compound	symmetry	case	functional	distance from the Ta atom to its nearest neighbour, Ge (charge 0) [Å]	displacement of the Ta atom from the lattice site (charge 0) [Å]
zinc-blende GeSi	F-43m	Ta on Si's site	DD-RSH-CAM	2.50	0.19